Li3SbBr6 (space group C2/m) / r2SCAN+rVV10 / calculated least direct gap 2.87 eV
Ga2InAu2 (space group P63/mmc) / r²SCAN / calculated band gap 0.00 eV
1T-TiTe2 (space group P-3m1) / r2SCAN+D4, harmonic / lowest optical phonon at Γ (negative if imaginary) by r2SCAN 102 cm⁻¹ / highest phonon at Γ without the LO shift by r2SCAN 266 cm⁻¹ / lowest phonon among the waves that double the cell (negative if imaginary) by r2SCAN 24 cm⁻¹ / frequency of the most imaginary phonon by r2SCAN with dispersion forces (negative, or 0 if there is none) 0 cm⁻¹ / top of the phonon spectrum by r2SCAN 279 cm⁻¹ / mean phonon frequency by r2SCAN 131 cm⁻¹
Na2SiO3 (space group Cmc21) / GW (G0W0 from r2SCAN) / calculated band gap 7.50 eV